First-principles data

a-InGaZnO (In:Ga:Zn = 4:2:3), O atom (bonded to 2 In and 2 Zn at 1.97 to 2.31 Å), pristine structure from quench run 4 / HSE06 on r2SCAN geometries (remark: such values missed their lab check; a learned potential made the glass) / oxygen-17 quadrupolar coupling C_Q: 2.84 MHz
a-InGaZnO (In:Ga:Zn = 2:1:1), O atom (bonded to 3 In; 3.86 Å from the defect) at interstitial H (charge +1; as a hydroxyl; nearest metals In at 2.7 Å, In at 2.7 Å, In at 2.8 Å, In at 3.2 Å and Ga at 3.4 Å) / r²SCAN (remark: such values missed their lab check; a learned potential made the glass) / oxygen-17 quadrupolar coupling C_Q: 4.14 MHz / quadrupolar asymmetry parameter ηQ: 0.17
a-InGaZnO (In:Ga:Zn = 3:1:1), O atom (bonded to 3 In; to 4 In without the defect; 3.29 Å from the defect) at an O vacancy holding one H (charge +1; as H on metal; the missing O was bonded to 3 In and 1 Ga; nearest metals Ga at 1.7 Å, In at 2.3 Å, In at 2.6 Å, In at 2.7 Å and In at 3.3 Å) / HSE06 on r2SCAN geometries (remark: such values missed their lab check; a learned potential made the glass; the sign means little, as η is near 1) / oxygen-17 quadrupolar coupling C_Q: -4.82 MHz
amorphous In-Ga-Zn oxide (In:Ga:Zn = 3:1:2), O atom (bonded to 1 In, 1 Ga and 1 Zn at 1.80 to 2.07 Å), defect-free, quenched sample 3 / LAK on r2SCAN geometries (remark: such values missed their lab check; a learned potential made the glass) / oxygen-17 quadrupolar coupling C_Q: 4.51 MHz
InGaZnO₄ in the amorphous phase, O atom (neighbours Ga at 1.85 Å (which has 4 O), Zn at 2.10 Å (4 O), Zn at 2.14 Å (5 O), In at 2.22 Å (4 O); 2.32 Å from the defect) at an O vacancy (charge 0; the missing O was bonded to 2 In, 1 Ga and 1 Zn; nearest metals In at 2.0 Å, In at 2.1 Å, Ga at 2.4 Å, Zn at 2.4 Å and In at 3.2 Å) / HSE06 on r2SCAN geometries (remark: such values missed their lab check; a learned potential made the glass) / oxygen-17 quadrupolar coupling C_Q: -3.16 MHz / quadrupolar asymmetry parameter ηQ: 0.44
a-InGaZnO (In:Ga:Zn = 1:1:2), O atom (bonded to 1 Ga and 2 Zn; 3.25 Å from the defect) at an O vacancy holding two H (charge +2; as one H on metal and a hydroxyl; the missing O was bonded to 2 In and 2 Zn; nearest metals Zn at 1.8 Å, In at 2.1 Å, In at 2.4 Å, Zn at 3.0 Å and Ga at 3.4 Å) / HSE06 on r2SCAN geometries (remark: such values missed their lab check; a learned potential made the glass) / oxygen-17 quadrupolar coupling C_Q: 3.53 MHz
a-InGaZnO (In:Ga:Zn = 1:2:1), O atom (bonded to 1 In, 1 Ga and 1 Zn; to 2 In, 1 Ga and 1 Zn without the defect; 3.02 Å from the defect) at an O vacancy (charge +2; the missing O was bonded to 3 Ga; nearest metals Ga at 2.5 Å, Ga at 2.7 Å, Ga at 3.3 Å, Zn at 3.3 Å and Zn at 3.4 Å) / HSE06 on r2SCAN geometries (remark: such values missed their lab check; a learned potential made the glass; includes a lasting rearrangement of the glass; the sign means little, as η is near 1) / oxygen-17 quadrupolar coupling C_Q: 4.24 MHz
a-InGaZnO (In:Ga:Zn = 2:2:1), O atom (bonded to 1 In, 1 Ga and 1 Zn at 1.89 to 2.05 Å), pristine structure from quench run 5 / r²SCAN (remark: such values missed their lab check; a learned potential made the glass) / oxygen-17 quadrupolar coupling C_Q: 4.67 MHz / quadrupolar asymmetry parameter ηQ: 0.40
amorphous indium gallium oxide with an atomic In:Ga ratio of 1:1, O atom (bonded to 2 In and 1 Ga at 1.82 to 2.11 Å), pristine structure from quench run 4 / r2SCAN with semicore states (remark: such values missed their lab check; a learned potential made the glass) / oxygen-17 quadrupolar coupling C_Q: 4.24 MHz
amorphous indium zinc oxide with an atomic In:Zn ratio of 5:1, O atom (bonded to 3 In and 1 Zn; 3.75 Å from the defect) at interstitial H (charge -1; as a hydroxyl; nearest metals In at 2.7 Å, In at 2.8 Å, In at 2.8 Å, In at 2.8 Å and In at 2.9 Å) / HSE06 on r2SCAN geometries (remark: such values missed their lab check; a learned potential made the glass; metals trap two of the electrons, and in HSE06 such forms are almost never as stable as charge +1; includes a lasting rearrangement of the glass; the sign means little, as η is near 1) / oxygen-17 quadrupolar coupling C_Q: 3.56 MHz
a-InGaZnO (In:Ga:Zn = 2:1:2), O atom (bonded to 1 In and 3 Zn; 3.68 Å from the defect) at interstitial H (charge +1; as a hydroxyl; nearest metals Ga at 2.3 Å, Ga at 2.3 Å, Zn at 2.7 Å, In at 2.8 Å and Zn at 3.0 Å) / HSE06 on r2SCAN geometries (remark: such values missed their lab check; a learned potential made the glass; the sign means little, as η is near 1) / oxygen-17 quadrupolar coupling C_Q: 2.69 MHz
amorphous In-Ga-Zn oxide (In:Ga:Zn = 1:1:4), O atom (bonded to 1 Ga and 2 Zn; 2.03 Å from the defect) at an O vacancy (charge +2; the missing O was bonded to 1 Ga and 3 Zn; nearest metals Zn at 2.2 Å, Zn at 2.4 Å, Ga at 2.4 Å, Zn at 2.6 Å and Ga at 3.1 Å) / LAK on r2SCAN geometries (remark: such values missed their lab check; a learned potential made the glass) / oxygen-17 quadrupolar coupling C_Q: 4.00 MHz
a-InGaZnO (In:Ga:Zn = 2:1:3), O atom (bonded to 1 In and 3 Zn; 3.77 Å from the defect) at interstitial H (charge -1; as a hydroxyl; nearest metals Zn at 2.5 Å, Zn at 2.6 Å, In at 2.7 Å, In at 2.9 Å and Zn at 2.9 Å) / LAK on r2SCAN geometries (remark: such values missed their lab check; a learned potential made the glass; it may ionize in a larger cell; metals trap two of the electrons, and in HSE06 such forms are almost never as stable as charge +1) / oxygen-17 quadrupolar coupling C_Q: 2.29 MHz
amorphous indium zinc oxide with an atomic In:Zn ratio of 1:5, O atom (bonded to 1 In and 2 Zn; to 1 In and 3 Zn without the defect; 2.94 Å from the defect) at an O vacancy (charge 0; the missing O was bonded to 1 In and 3 Zn; nearest metals Zn at 1.6 Å, Zn at 1.7 Å, In at 2.2 Å, Zn at 2.6 Å and Zn at 3.1 Å) / r²SCAN (remark: such values missed their lab check; a learned potential made the glass) / oxygen-17 quadrupolar coupling C_Q: 4.17 MHz / quadrupolar asymmetry parameter ηQ: 0.40
amorphous indium zinc oxide with an atomic In:Zn ratio of 1:3, O atom (bonded to 4 Zn; 3.95 Å from the defect) at interstitial H (charge +1; as a hydroxyl; nearest metals Zn at 2.4 Å, Zn at 2.5 Å, Zn at 2.6 Å, In at 2.7 Å and Zn at 2.8 Å) / HSE06 on r2SCAN geometries (remark: such values missed their lab check; a learned potential made the glass; includes a lasting rearrangement of the glass) / oxygen-17 quadrupolar coupling C_Q: -2.85 MHz
a-InGaZnO (In:Ga:Zn = 4:1:1), O atom (bonded to 4 In at 2.06 to 2.28 Å), pristine structure from quench run 2 / HSE06 on r2SCAN geometries (remark: such values missed their lab check; a learned potential made the glass; the sign means little, as η is near 1) / oxygen-17 quadrupolar coupling C_Q: 2.56 MHz